Computed values

crystal	lab value	theory	computed band gap [eV]
rock-salt BeO	BeO (wurtzite, P63mc): band gap = 10.63 eV (77 K, direct)	HSE06	10.30